Simulation summary

compound & symmetry & case & theory & theoretical bandgap [eV] & measured \\
\hline
Y2Pd8GaAl & Cmmm & - & PBE & 0.00 & - \\
V2Se3Te & - & 2D sheet, under an in-plane biaxial strain of +2.4% & PBEsol & 0.00 & - \\
TaVO5 (tantalum vanadium oxide) & P2_1/m, #11 & under 5 GPa pressure & r2SCANh & 2.66 & - \\
YAlN2 (yttrium aluminum nitride) & P4/mmm, #123 & - & GW (G₀W₀@PBE) & 1.22 & - \\
cubic perovskite BaNbO3 & Pm-3m, #221 & -3% biaxial strain in (001), no Poisson relaxation & AM05 & 0.00 & - \\
Ga2Al2P3As & Amm2, #38 & - & GW (G₀W₀@PBEsol) & 2.01 & - \\
HfZrS4 (hafnium zirconium sulfide) & P2/m, #10 & applied [010]–[100] shear of +6.75% & r2SCAN & 0.95 & - \\
GaAl2PAs2 & P3m1, #156 & under 2 GPa pressure & PBE+D3(BJ) & 1.29 & - \\
cubic Y2O3 & Ia-3 & - & PBE & 4.25 & band gap = 5.6 eV (cubic) \\
HfZr2GeO8 & I-4 & +1% biaxial strain in the (001) plane, other dimensions held & HSE06@PBE & 6.16 & - \\
GaSbSeTe2 & - & sheet & PBE & 0.00 & - \\
Sr5Al9 intermetallic & R-3m, #166 & -2% equibiaxial strain in (0001) & PBE & 0.00 & - \\
Zn2GaAl3O8 (zinc gallium aluminum oxide) & Cm, #8 & -0.75% equibiaxial strain in (001) & PBEsol+D3(BJ) & 2.26 & - \\
BiOF & R-3m & -1.2% biaxial strain in the (0001) plane & HSE06@PBE & 4.13 & unstrained BiOF (P4/nmm): band gap = 3.64 eV \\
TaNbP2 (tantalum niobium phosphide) & Imm2, #44 & - & mBJ & 0.00 & - \\
tetragonal PbTiO3 & P4mm, #99 & - & r2SCAN & 2.05 & - \\
Au2AgSn3 & P-3m1 & - & r2SCAN+SOC & 0.00 & - \\
ScNaZr2O6 (scandium sodium zirconium oxide) & I-42m, #121 & - & r2SCAN & 3.57 & - \\
Si3GeC2 & Cc, #9 & +1.2% equibiaxial strain in (001) & r2SCAN & 0.46 & - \\
InGaSbAs & P3m1, #156 & - & PBEsol+D3(BJ) & 0.00 & - \\
KH2PO3Te & Cm, #8 & +2.4% strain along [010], no Poisson relaxation & SCAN & 3.44 & - \\
GaAl2B3N6 & P3m1 & - & LDA & 0.00 & - \\
RbAu4In6 intermetallic & P-6m2, #187 & - & LDA (VWN) & 0.00 & - \\
Ca2SnZrO6 (calcium tin zirconium oxide) & Fm-3m, #225 & - & PBE0@PBE & 6.19 & - \\
Mg3Se2Te & P3m1, #156 & - & HSE06 & 2.56 & - \\
MnCd2Al & Fm-3m & - & PBE+SOC & 0.00 & - \\
MgSr2TeO6 & P4/mmm & P4/mmm order with 67% unlike pairs & HSE06@PBE & 2.75 & - \\
Sr2SnHfO6 (strontium tin hafnium oxide) & P4/mmm, #123 & under 8 GPa pressure & PBEsol & 2.98 & - \\
Cd3SeTe2 & I-4m2, #119 & +1.6% equibiaxial strain in (001) & PBE & 0.55 & - \\
Li2TaBiN4 (lithium tantalum bismuth nitride) & C2/m, #12 & - & PBE & 0.00 & - \\
YGaAl2N4 (yttrium gallium aluminum nitride) & P-42m, #111 & with the lattice vectors of ScGaAl2N4 & LDA & 2.17 & - \\
ZrSnS2Se2 & - & sheet & HSE06 & 0.43 & - \\